Simulation summary

| Compound | Case | Method | Remark | Result |
|---|---|---|---|---|
| amorphous InGaZnO4 | In atom (neighbours O at 2.00, 2.01, 2.03 and 2.09 Å; nearest metal Zn at 3.04 Å; 1.96 Å from the defect) at an O vacancy (charge +2; the missing O was bonded to 2 In and 1 Zn; nearest metals In at 2.0 Å, In at 2.1 Å, Zn at 2.8 Å, Zn at 3.5 Å and Ga at 3.6 Å) | DFT-r2SCAN | such values missed their lab check, which had only other elements; a learned potential made the glass; includes a lasting rearrangement of the glass | quadrupole coupling C_Q of ¹¹⁵In -319 MHz; field-gradient asymmetry η 0.34 |
| amorphous In2O3 | In atom (bonded to 5 O at 2.06 to 2.28 Å) (the lower in coupling of 2 such), defect-free, quenched sample 4 | LAK on r²SCAN geometries | such values missed their lab check, which had only other elements; a learned potential made the glass | quadrupole coupling C_Q of ¹¹⁵In -92 MHz |
| amorphous indium-gallium oxide (3:1 In:Ga) | In atom (bonded to 5 O; 3.82 Å from the defect) at interstitial H (charge -1; as H on metal; nearest metals Ga at 1.7 Å, In at 1.7 Å, Ga at 2.6 Å, In at 2.9 Å and In at 3.4 Å) | HSE06 on r²SCAN geometries | such values missed their lab check, which had only other elements; a learned potential made the glass; usually not the lowest form at this charge; includes a lasting rearrangement of the glass | quadrupole coupling C_Q of ¹¹⁵In 341 MHz |
| amorphous In-Zn oxide (In:Zn = 5:1) | In atom (bonded to 5 O; 2.70 Å from the defect) at interstitial H (charge -1; as H on metal; nearest metals In at 2.0 Å, In at 2.0 Å, In at 2.7 Å, In at 3.1 Å and In at 3.2 Å) | LAK on r²SCAN geometries | such values missed their lab check, which had only other elements; a learned potential made the glass; usually not the lowest form at this charge; includes a lasting rearrangement of the glass; the sign means little, as η is near 1 | quadrupole coupling C_Q of ¹¹⁵In 253 MHz |
| amorphous In-Ga-Zn-O (In:Ga:Zn = 3:1:2) | In atom (bonded to 6 O at 2.09 to 2.22 Å), defect-free, melt-quenched sample 2 | HSE06 on r²SCAN geometries | such values missed their lab check, which had only other elements; a learned potential made the glass | quadrupole coupling C_Q of ¹¹⁵In -152 MHz |
| amorphous In-Ga-Zn-O (In:Ga:Zn = 5:1:6) | In atom (bonded to 6 O at 2.03 to 2.47 Å), defect-free, melt-quenched sample 4 | LAK on r²SCAN geometries | such values missed their lab check, which had only other elements; a learned potential made the glass | quadrupole coupling C_Q of ¹¹⁵In -327 MHz |
| amorphous In-Ga-Zn-O (In:Ga:Zn = 10:1:1) | In atom (bonded to 5 O; 3.56 Å from the defect) at interstitial H (charge -1; as H on metal; nearest metals In at 1.8 Å, In at 2.1 Å, Ga at 2.9 Å, In at 3.6 Å and In at 3.7 Å) | HSE06 on r²SCAN geometries | such values missed their lab check, which had only other elements; a learned potential made the glass; usually not the lowest form at this charge | quadrupole coupling C_Q of ¹¹⁵In 263 MHz |
| amorphous In-Ga-Zn-O (In:Ga:Zn = 4:2:3) | In atom (bonded to 5 O; 2.62 Å from the defect) at an O vacancy holding two H (charge +2; as one H on metal and a hydroxyl; the missing O was bonded to 3 In; nearest metals In at 2.1 Å, In at 2.5 Å, Zn at 2.8 Å, In at 2.9 Å and Zn at 3.4 Å) | DFT-r2SCAN | such values missed their lab check, which had only other elements; a learned potential made the glass | quadrupole coupling C_Q of ¹¹⁵In 238 MHz; field-gradient asymmetry η 0.85 |
| amorphous indium-zinc oxide (2:1 In:Zn) | In atom (bonded to 6 O; 2.85 Å from the defect) at interstitial H (charge +1; as a hydroxyl; nearest metals Zn at 2.7 Å, In at 2.7 Å, In at 2.9 Å, Zn at 3.0 Å and In at 3.2 Å) | DFT-r2SCAN | such values missed their lab check, which had only other elements; a learned potential made the glass | quadrupole coupling C_Q of ¹¹⁵In 192 MHz; field-gradient asymmetry η 0.89 |
| amorphous In-Ga-Zn oxide (In:Ga:Zn = 2:1:1) | In atom (bonded to 5 O and 1 H; to 5 O without the defect; 2.24 Å from the defect) at an O vacancy holding one H (charge -1; as H on metal; the missing O was bonded to 3 In and 1 Zn; nearest metals Zn at 1.9 Å, In at 2.2 Å, In at 2.2 Å, In at 2.8 Å and Zn at 3.5 Å) | LAK on r²SCAN geometries | such values missed their lab check, which had only other elements; a learned potential made the glass; it may ionize in a larger cell; metals trap two of the electrons, and in HSE06 such forms are almost never as stable as charge +1 | quadrupole coupling C_Q of ¹¹⁵In 224 MHz |